Computed values

Na5HCl4 in R-3m by HSEsol → theoretical band gap 4.73 eV
YbZnSn (10-10) in P63mc, no. 186, d_slab = 8.0 Å by SOGGA (remark: doubtful) → density of states within about 0.2 eV of the Fermi level 0.636 states/eV per atom
Mg2Cd2S3Te in P3m1, no. 156, point defect P_Te, 1 in every 4 substituted by BEEF-vdW → substitution energy 0.86 eV
Mg3ZnAl3 (10-10) in P63/m, no. 176, d_slab = 13.7 Å by HSE06 → theoretical band gap 0.00 eV
Ta7W5 in Cmmm, Fe substituting for W (next to 7 Ta and 7 W), 1 in 10 by BLYP → density of states within about 0.4 eV of the Fermi level 0.769 states/eV per atom
Mg6ZnGa2 in P-62m, no. 189 by MS2 → density of states within about 0.4 eV of the Fermi level 0.384 states/eV per atom
Zn5SeTe4 in I-4m2, (100) surface, 4.2 Å film by r²SCAN → electron affinity 3.22 eV
MgCd3Te4 in Cm, no. 8 by HSE06 → shortest distance between two atoms 2.804 Å
Ni2Cu13 (010) in P-1, no. 2, d_slab = 10.7 Å by vdW-DF2 → density of states within about 0.2 eV of the Fermi level 0.388 states/eV per atom
Ca3PdCu in P21/m, no. 11 by PET-MAD-S 1.6 (machine-learned potential) → bulk modulus 35 GPa
PbZrO3 (110) in P21/c, no. 14, d_slab = 8.7 Å by LDA → electron affinity 3.18 eV
Ta9Nb2 (110) in C2/m, no. 12, d_slab = 8.9 Å by v2-sregTM → density of states within about 0.2 eV of the Fermi level 1.193 states/eV per atom
Y2CoIr2Rh in C2/m, no. 12 by r²SCAN → formation energy -0.67 eV per atom
GeSi6C (11-20) in R3m, no. 160, d_slab = 9.2 Å by MS-PBEl → work function 4.95 eV
Fe2Co4CGe2 (101) in I4/mmm, no. 139, d_slab = 12.4 Å by PBEsol (remark: doubtful) → density of states within about 0.2 eV of the Fermi level 0.939 states/eV per atom, spin polarisation near the Fermi level -16.90 %, largest spin moment on one atom 2.057 μB
Ti2Ag in I4/mmm, no. 139, point defect Ir_Ti, 1 in every 18 substituted by BEEF-vdW (remark: doubtful: it includes the strain energy of another functional's geometry) → substitution energy -0.56 eV